Computed values

hydroxylated hexagonal La2O3(0001), with 10.0 OH per nm², reaction Ru(tmm)(CO)3 → Ru(tmm)(CO)2* + CO (Ru(tmm)(CO)3 = tricarbonyl(trimethylenemethane)ruthenium) at a full inhibitor layer of aniline (bound by aniline + OH* → C6H6N* + H2O; 3.3 per nm²), less one molecule per cell,, 1.20 nm² cell | r2SCAN+rVV10 (remark: not checked against measurements; the slab has a lower form; the surface has many forms, and lower ones may exist) | transition-state energy (relative to the separated reactants): 1.13 eV | activation barrier (from the adsorbed state): 1.94 eV | shift of the transition-state energy by the inhibitor (inhibited less uninhibited surface, each at its best site): 0.33 eV | reaction energy (from the separated reactants to the adsorbed products): 0.98 eV | reaction energy (from the separated reactants to the separated products): 1.02 eV
bare NiAl(110), reaction [C4H9S]* + Hf(NMe2)4 → NMe2* + [C4H9S]Hf(NMe2)3 (Hf(NMe2)4 = tetrakis(dimethylamido)hafnium) at a full inhibitor layer of butanethiol (bound by BuSH → C4H9S* + ½ H2; 6.5 per nm²), less one molecule per cell,, 0.92 nm² cell | optB88-vdW//r2SCAN+rVV10 (remark: not checked against measurements; a lower path may exist; a surface atom is drawn up, over an unknown barrier; an inhibitor lifts off the surface, over an unknown barrier; from a constrained structure, not a true saddle; the reference layer relaxed to a lower form) | transition-state energy (relative to the separated reactants): 1.59 eV | activation barrier (from the adsorbed state): 2.71 eV
pristine TiN(100), reaction Ru(tmm)(CO)3 → Ru(tmm)(CO)2* + CO* (Ru(tmm)(CO)3 = tricarbonyl(trimethylenemethane)ruthenium) at a full inhibitor layer of octylphosphonic acid (bound by OctPO3H2 → PC8H18O3* + ½ H2; 5.0 per nm²), surface cell area 1.78 nm² | r2SCAN+rVV10 (remark: not checked against measurements; from a constrained structure, not a true saddle) | transition-state energy (relative to the separated reactants): 4.64 eV | activation barrier (from the adsorbed state): 5.14 eV | shift of the transition-state energy by the inhibitor (inhibited less uninhibited surface, each at its best site): 5.41 eV
methylated amorphous SiO2 (a model of SiOCH), with 2.8 Si-CH3 and 1.4 OH per nm², carrying the product of O-H* + Ru(EtCp)(NC4H4) → O-Ru(EtCp)* + pyrrole, reaction Ru(EtCp)* + H2 → RuH* + EtCpH, surface cell area 1.45 nm² | ωB97M-V//r2SCAN+rVV10 (remark: not checked against measurements; from a constrained structure, not a true saddle; one patch of a glass that a learned potential made; the reference surface relaxed to a lower form; the slab may have a lower form) | transition-state energy (relative to the separated reactants): 0.73 eV
bare Ir(111) surface, reaction HfCl4 → HfCl3* + Cl* at a full inhibitor layer of butanethiol (bound by BuSH → C4H9S* + ½ H2; 5.7 per nm²), less one molecule per cell,, surface cell area 1.59 nm² | rev-vdW-DF2//r2SCAN+rVV10 (remark: not checked against measurements) | transition-state energy (relative to the separated reactants): 0.60 eV | activation barrier (from the adsorbed state): 1.24 eV | shift of the transition-state energy by the inhibitor (inhibited less uninhibited surface, each at its best site): 1.91 eV | reaction energy (from the separated reactants to the adsorbed products): -0.25 eV
bare Ru(0001), reaction [C7H7N]H* + Hf(NMe2)4 → [C7H7N]Hf(NMe2)3* + HNMe2 (Hf(NMe2)4 = tetrakis(dimethylamido)hafnium) at a full inhibitor layer of p-toluidine (bound by toluidine → C7H8N* + ½ H2; 1.9 per nm²), 1.57 nm² cell | optB88-vdW//r2SCAN+rVV10 (remark: not checked against measurements) | transition-state energy (relative to the separated reactants): -0.04 eV | activation barrier (from the adsorbed state): 0.97 eV | reaction energy (from the separated reactants to the adsorbed products): -0.61 eV | reaction energy (from the separated reactants to the separated products): -0.52 eV
bare Pt(111) surface, reaction MoCl5 → MoCl4* + Cl* at a full inhibitor layer of butanal (bound by butanal → C4H7O* + ½ H2; 5.4 per nm²), surface cell area 1.67 nm² | optB88-vdW//r2SCAN+rVV10 (remark: not checked against measurements; the inhibitors move aside, over an unknown barrier; the reference layer relaxed to a lower form) | transition-state energy (relative to the separated reactants): 0.85 eV | shift of the transition-state energy by the inhibitor (inhibited less uninhibited surface, each at its best site): 3.20 eV
bare Cu(100) surface, reaction [C4H9S]* + MoCl5 → Cl* + [C4H9S]MoCl4 at a full inhibitor layer of butanethiol (bound by BuSH → C4H9S* + ½ H2; 5.9 per nm²), less one molecule per cell,, surface cell area 1.01 nm² | rev-vdW-DF2//r2SCAN+rVV10 (remark: not checked against measurements; the reference layer relaxed to a lower form; the top may be a constrained point on the way into the layer) | transition-state energy (relative to the separated reactants): -0.97 eV
a-Al2O3 (7.2 OH/nm²), reaction [C6H5N]H* + ZnEt2 → [C6H5N]ZnEt* + C2H6 (ZnEt2 = diethylzinc) at a full inhibitor layer of aniline (bound by aniline + OH* → C6H6N* + H2O; 4.5 per nm²), less one molecule per cell,, surface cell area 1.11 nm² | r2SCAN+rVV10 (remark: not checked against measurements; an unconfirmed saddle; one patch of a glass that a learned potential made; the slab has a lower form) | transition-state energy (relative to the separated reactants): 0.78 eV
a-HfO2 (6.7 OH/nm²), reaction [C5H7O2]* + Hf(MeCp)2Me2 → Me* + [C5H7O2]Hf(MeCp)2Me* (Hf(MeCp)2Me2 = dimethylbis(methylcyclopentadienyl)hafnium) at a full inhibitor layer of acetylacetone (enol) (bound by Hacac + OH* → C5H7O2* + H2O; 3.3 per nm²), surface cell area 1.19 nm² | r2SCAN+rVV10 (remark: not checked against measurements; from a constrained structure, not a true saddle; one patch of a glass that a learned potential made) | transition-state energy (relative to the separated reactants): 2.22 eV | activation barrier (from the adsorbed state): 2.92 eV
bare W(110), reaction HfCl4 → HfCl3* + Cl* at a full inhibitor layer of butanethiol (bound by BuSH → C4H9S* + ½ H2; 6.1 per nm²), less one molecule per cell,, 1.48 nm² cell | rev-vdW-DF2//r2SCAN+rVV10 (remark: not checked against measurements; the inhibitors move aside, over an unknown barrier; the reference layer relaxed to a lower form; the top may be a constrained point on the way into the layer; the top of the way in, as none of the reaction's own was located) | transition-state energy (relative to the separated reactants): 0.74 eV | shift of the transition-state energy by the inhibitor (inhibited less uninhibited surface, each at its best site): 3.36 eV
amorphous Si3N4 with 4.3 NH2 and 4.3 NH per 100 Å² of surface, reaction N-H* + Ru(EtCp)2 → N-Ru(EtCp)* + EtCpH (Ru(EtCp)2 = bis(ethylcyclopentadienyl)ruthenium) at a full inhibitor layer of octylphosphonic acid (bound by OctPO3H2 + NH2* → PC8H18O3* + NH3; 4.3 per nm²), surface cell area 1.16 nm² | optB88-vdW//r2SCAN+rVV10 (remark: not checked against measurements; from a constrained structure, not a true saddle; its edge-sharing tetrahedra may be unusually reactive; one patch of a glass that a learned potential made; other bonds change too; the slab has a lower form) | transition-state energy (relative to the separated reactants): 7.63 eV | activation barrier (from the adsorbed state): 8.45 eV | shift of the transition-state energy by the inhibitor (inhibited less uninhibited surface, each at its best site): 6.33 eV
wurtzite CoO(0001) with 5.7 bridging OH per nm² (a model of native cobalt oxide), reaction SiMe2(NMe2)2 → SiMe2(NMe2)* + NMe2* (SiMe2(NMe2)2 = bis(dimethylamino)dimethylsilane), surface cell area 1.40 nm² | rev-vdW-DF2//r2SCAN+rVV10 (remark: r2SCAN+rVV10 missed its lab check on barriers; this method nearly closes the oxide's gap) | transition-state energy (relative to the separated reactants): -0.02 eV
OH-terminated wurtzite ZnO(0001) with a bridging hydroxyl density of 5.6 nm⁻², reaction O-H* + Ru(EtCp)2 → O-Ru(EtCp)* + EtCpH (Ru(EtCp)2 = bis(ethylcyclopentadienyl)ruthenium) at a full inhibitor layer of aniline (bound by aniline + OH* → C6H6N* + H2O; 4.9 per nm²), less one molecule per cell,, surface cell area 1.44 nm² | HSE06-D3(BJ)//r2SCAN+rVV10 (remark: not checked against measurements; from a constrained structure, not a true saddle; the polar slab has an unscreened field) | transition-state energy (relative to the separated reactants): 5.60 eV | activation barrier (from the adsorbed state): 6.36 eV | shift of the transition-state energy by the inhibitor (inhibited less uninhibited surface, each at its best site): 4.63 eV
disordered RuO2 adlayer on Ru(0001) with surface OH coverage of 3.8 per nm² (model of native RuOx on Ru), reaction O-H* + Hf(NMe2)4 → O-Hf(NMe2)3* + HNMe2 (Hf(NMe2)4 = tetrakis(dimethylamido)hafnium) at a full inhibitor layer of butanethiol (bound by BuSH + OH* → C4H9S* + H2O; 3.8 per nm²), less one molecule per cell,, surface cell area 1.57 nm² | optB88-vdW//r2SCAN+rVV10 (remark: not checked against measurements; an unconfirmed saddle; its electronic state is in doubt; one patch of a glass that a learned potential made; the reference layer relaxed to a lower form) | transition-state energy (relative to the separated reactants): -0.15 eV | shift of the transition-state energy by the inhibitor (inhibited less uninhibited surface, each at its best site): 3.07 eV
bare Mo(110) surface, reaction MoF6 → MoF4* + F* + F* at a full inhibitor layer of pyridine (bound by pyridine → C5H4N* + ½ H2; 4.6 per nm²), less one molecule per cell,, surface cell area 1.54 nm² | rev-vdW-DF2//r2SCAN+rVV10 (remark: not checked against measurements; an unconfirmed saddle; the inhibitors move aside, over an unknown barrier) | transition-state energy (relative to the separated reactants): -2.29 eV
bare Co(0001) surface, reaction Hf(NMe2)4 → C8H23HfN4* + H* (by C-H scission; Hf(NMe2)4 = tetrakis(dimethylamido)hafnium) at a full inhibitor layer of butanal (bound by butanal → C4H7O* + ½ H2; 6.1 per nm²), surface cell area 1.47 nm² | r2SCAN+rVV10 (remark: not checked against measurements; a structure isn't fully relaxed; from a constrained structure, not a true saddle; the inhibitors move aside, over an unknown barrier) | transition-state energy (relative to the separated reactants): 4.85 eV | activation barrier (from the adsorbed state): 5.43 eV
bare Rh(111), reaction [C5H14NSi]* + HfCl4 → Cl* + [C5H14NSi]HfCl3* at a full inhibitor layer of (dimethylamino)trimethylsilane (bound by SiMe3(NMe2) → SiC5H14N* + ½ H2; 2.0 per nm²), 0.99 nm² cell | rev-vdW-DF2//r2SCAN+rVV10 (remark: not checked against measurements; its electronic state is in doubt; r2SCAN+rVV10's magnetism here may be an artefact) | transition-state energy (relative to the separated reactants): 0.46 eV | activation barrier (from the adsorbed state): 1.07 eV | reaction energy (from the separated reactants to the adsorbed products): 0.05 eV
Cu2O(100) with 5.6 bridging OH per nm² (a model of copper's native oxide), reaction O-H* + HfCl4 → O-HfCl3* + HCl at a full inhibitor layer of acetylacetone (enol) (bound by Hacac + OH* → C5H7O2* + H2O; 2.8 per nm²), less one molecule per cell,, 1.43 nm² cell | HSE06-D3(BJ)//r2SCAN+rVV10 (remark: not checked against measurements; the inhibitors move aside, over an unknown barrier) | transition-state energy (relative to the separated reactants): -0.89 eV | activation barrier (from the adsorbed state): 1.28 eV | shift of the transition-state energy by the inhibitor (inhibited less uninhibited surface, each at its best site): 0.04 eV | reaction energy (from the separated reactants to the adsorbed products): -1.16 eV | reaction energy (from the separated reactants to the separated products): -1.05 eV
hydroxylated m-ZrO2(-111) surface (4.5 bridging OH/nm²), reaction [C4H8O]H* + MoCl5 → [C4H8O]MoCl4* + HCl at a full inhibitor layer of butanal (bound by butanal + H* → C4H9O*; 3.0 per nm²), less one molecule per cell,, surface cell area 1.33 nm² | rev-vdW-DF2//r2SCAN+rVV10 (remark: not checked against measurements; other bonds change too) | transition-state energy (relative to the separated reactants): -0.96 eV | activation barrier (from the adsorbed state): 0.36 eV | reaction energy (from the separated reactants to the separated products): -1.74 eV
amorphous WO3 with an OH density of 4.1 nm⁻², as a model of native W oxide, reaction O-H* + MoCl5 → O-MoCl4* + HCl at a full inhibitor layer of trimethoxy(propyl)silane (bound by Si(nPr)(OMe)3 + H* → SiC5H13O2* + CH4O; 2.0 per nm²), less one molecule per cell,, surface cell area 1.46 nm² | rev-vdW-DF2//r2SCAN+rVV10 (remark: not checked against measurements; from a constrained structure, not a true saddle; one patch of a glass that a learned potential made) | transition-state energy (relative to the separated reactants): 0.10 eV | activation barrier (from the adsorbed state): 0.96 eV | shift of the transition-state energy by the inhibitor (inhibited less uninhibited surface, each at its best site): 0.21 eV
OH- and H-passivated Si(100)-(2×1) with one of each on every dimer and the OH groups lined up on a single side of the row, reaction O-[C3H9Si]* + Hf(NMe2)4 → O-Hf(NMe2)3* + [C3H9Si]NMe2 (Hf(NMe2)4 = tetrakis(dimethylamido)hafnium) at a full inhibitor layer of (dimethylamino)trimethylsilane (bound by SiMe3(NMe2) + H* → SiC3H9* + C2H7N; 3.4 per nm²), surface cell area 1.18 nm² | rev-vdW-DF2//r2SCAN+rVV10 (remark: not checked against measurements; from a constrained structure, not a true saddle) | transition-state energy (relative to the separated reactants): 3.92 eV | activation barrier (from the adsorbed state): 4.43 eV
clean NiSi(010) (Pnma setting, b the shortest axis), reaction Ru(EtCp)2 → Ru(EtCp)* + EtCp* (Ru(EtCp)2 = bis(ethylcyclopentadienyl)ruthenium) at a full inhibitor layer of aniline (bound by aniline → C6H6N* + H*; 2.7 per nm²), less one molecule per cell,, surface cell area 1.13 nm² | optB88-vdW//r2SCAN+rVV10 (remark: not checked against measurements; from a constrained structure, not a true saddle; the slab has a lower form) | transition-state energy (relative to the separated reactants): -0.01 eV | shift of the transition-state energy by the inhibitor (inhibited less uninhibited surface, each at its best site): 1.61 eV
a-InGaZnO4 (6.9 OH/nm²), reaction MoOCl4 → MoOCl3* + Cl*, surface cell area 1.16 nm² | rev-vdW-DF2//r2SCAN+rVV10 (remark: r2SCAN+rVV10 missed its lab check on barriers; a higher saddle may lie on the way; one patch of a glass that a learned potential made; other bonds change too; the slab has a lower form) | transition-state energy (relative to the separated reactants): -1.91 eV